Computed values

Q: What does ωB97X-D3(BJ) give for the gas-phase oxidative addition Rh(EtCp) + H2O → RhH(EtCp)(OH)?
A: The O···H distance for the cleaved bond in the product is 2.43 angstrom, the O-H Mayer BO (cleaved bond, product) is 0.03, the r(Rh–O) for the bond formed in the product is 1.91 angstrom, the Mayer bond order (MBO) of the newly formed Rh–O bond in the product is 0.89, the r(Rh–H) for the bond formed in the product is 1.57 angstrom and the Mayer bond order (MBO) of the newly formed Rh–H bond in the product is 0.92.

Q: What does ωB97X-D3(BJ) give for the oxidative addition IrCl(CO)₃(g) + CH₃OH(g) → IrH(CH₃O)Cl(CO)₃(g)?
A: The O···H distance for the cleaved bond in the product is 2.58 angstrom, the O-H Mayer BO (cleaved bond, product) is 0.00, the r(Ir–O) for the bond formed in the product is 2.01 angstrom, the Mayer bond order (MBO) of the newly formed Ir–O bond in the product is 0.68, the r(Ir–H) for the bond formed in the product is 1.59 angstrom and the Mayer bond order (MBO) of the newly formed Ir–H bond in the product is 0.84.

Task: estimate the ωB97X-D3(BJ) result for the gas-phase oxidative addition Rh(MeCp) + CH3OH → RhH(CH3O)(MeCp).
Answer: O···H distance for the cleaved bond in the product 2.47 angstrom, O-H Mayer BO (cleaved bond, product) 0.03, r(Rh–O) for the bond formed in the product 1.90 angstrom, Mayer bond order (MBO) of the newly formed Rh–O bond in the product 0.77, r(Rh–H) for the bond formed in the product 1.56 angstrom and Mayer bond order (MBO) of the newly formed Rh–H bond in the product 0.92

Q: What does ωB97X-D3(BJ) give for the reactant complex of the gas-phase oxidative addition Rh(CH2CHCH2)(CO) + CH3OH → RhH(CH2CHCH2)(CH3O)(CO) (singlet)?
A: The length of the O–H bond that is cleaved in the reaction is 0.96 angstrom, the Mayer bond order of the O–H bond broken in the reaction is 0.95, the r_Rh–O (bond formed during the reaction) is 2.21 angstrom, the bond order (Mayer) of the Rh–O bond formed on going from reactants to products is 0.20, the r_Rh–H (bond formed during the reaction) is 2.66 angstrom and the bond order (Mayer) of the Rh–H bond formed on going from reactants to products is 0.00.